First-principles data

crystal & space group & case & theory & remark & result & expt. \\
\hline
ordered CdSe0.5S0.5 & P-4m2, #115 & 4:4 superlattice & r2SCAN & - & lattice thermal conductivity perpendicular to the c axis at 300 K 6.326 W/(m K) & - \\
Ni2Pt2Al & C2/m, #12 & - & PBEsol & - & wavenumber of the lowest-lying optical phonon at the Brillouin zone centre (negative if imaginary) 113.9 cm-1 & - \\
Rb2AgAuTe2 & P-6m2, #187 & - & PBEsol & without LO-TO splitting & highest-frequency Γ mode without LO–TO splitting 148 cm-1 & - \\
BePb3S2Te2 & R3m, #160 & - & HSEsol & - & volume per atom 32 A^3/atom & - \\
LaYTa2O8 & P2, #3 & - & HSE06 & - & calculated band gap Eg 5.6 eV & - \\
YCoGa2 & Cmcm, #63 & - & PBEsol & - & wavenumber of the lowest-lying optical phonon at the Brillouin zone centre (negative if imaginary) 91.93 cm-1 & - \\
Ti10CdIn & C2/m, #12 & -2% [100] uniaxial strain & r2SCAN & - & volume per atom 18 A^3/atom & - \\
HfWCu & P4/nmm, #129 & - & HSE12 & - & calculated band gap Eg 0.0 eV & - \\
Y3ZrO & Pm-3m, #221 & - & LAK & - & density of states N(E) averaged over approximately EF ± 0.2 eV 1.383 states/eV per atom & - \\
Ru4Al3Ge & Pmmm & - & r2SCAN & - & density of states N(E) averaged over approximately EF ± 0.2 eV 0.662 states/eV per atom & - \\
WO3 & P-421m, #113 & - & PBEsol & - & formation enthalpy -2.2 eV/atom & WO3 (monoclinic, P21/c): formation enthalpy = -842.7 kJ/mol (298 K) \\
Rb2K2BeAs2 & R-3m, #166 & - & r2SCAN & - & formation enthalpy -0.6 eV/atom & - \\
WV & Fd-3m & - & r2SCAN+SOC & - & calculated band gap Eg 0.0 eV & - \\
Sn3PbCl8 & Cm, #8 & - & r2SCAN & - & volumetric mass density 3.898 g/cc; average nearest-neighbor distance ⟨dNN⟩ 2.673 Å; length of lattice vector a 11.36 Å; lattice parameter b 8.518 Å; cell length c 7.980 Å; β (conventional cell) 110.9 degrees & - \\
SiSO & I212121 & - & GAM & - & one-third of the trace of the high-frequency dielectric tensor 3.346; direction-averaged n(0) 1.829 & - \\
InGaSSe2 & R3m, #160 & - & optB88-vdW & - & calculated Eg (direct) 0.381 eV & - \\